Computed values

compound & case & theory & remark & desorption energy of the etch product [eV] \\
\hline
(11$\bar{2}$0) facet of α-AlF$_3$ & reaction Al(C2H5)* + 2 F* → Al vacancy + AlF2(C2H5)(g) at a top Al atom (originally bonded to 5 F), lateral cell area of 1.39 nm² & r²SCAN+rVV10 & not checked against measurements & 4.26 \\